First-principles data

S4 Sn1 Ti1, 2D form
functional: hybrid DFT (HSE06)
electron affinity χ: 6.18 eV

cesium hexabromoplatinate, (110)-oriented slab, around 8 angstroms thick, outermost bromine swapped out for fluorine
functional: r2SCAN+rVV10
electron affinity χ: 4.13 eV

vacancy-ordered double perovskite cesium hexachlorostannate(111) slab, 18.6 Å thick layer
functional: PBEsol+D3(BJ)
electron affinity χ: 4.02 eV

Nb2HfO6 (P42/mnm), (001) surface, 4.5 Å film
functional: DFT (PBEsol)
electron affinity χ: 3.10 eV

Mo2S3Se (P2/m), sheet, 1 layer
functional: PBE+D3(BJ)
remark: doubtful
electron affinity χ: 3.80 eV

indium nitride(10-10) slab, 9.3 Å thick layer
functional: DFT (PBE)
electron affinity χ: 4.78 eV
lab value: InN (P63mc): electron affinity 5.7 eV

Ca2Si (Fm-3m), (111) surface, 4.1 Å film
functional: r2SCAN+D3(BJ)
electron affinity χ: 1.92 eV

β-triniobium octabromide, 2D form, 2 layers thick
functional: PBE+D3(BJ)
electron affinity χ: 4.26 eV

ScAlN2 (R3m), (11-20) surface, 6.6 Å film
functional: hybrid DFT (HSE06)
electron affinity χ: 1.97 eV

As1 In4 P2 Sb1(010) slab (Cm, #8), 8.7 Å thick layer
functional: DFT (r2SCAN)
electron affinity χ: 3.96 eV

Cd1 Hg1 S4 Zn2(11-20) slab (P3m1, #156), 3.9 Å thick layer
functional: DFT (PBE)
electron affinity χ: 3.51 eV

stishovite (silica) (P4<sub>2</sub>/mnm, #136), (001) surface, 8.1 Å thick layer
functional: HSE06@PBE
electron affinity χ: 3.87 eV
lab value: SiO2 (amorphous): electron affinity 0.9 eV (298 K)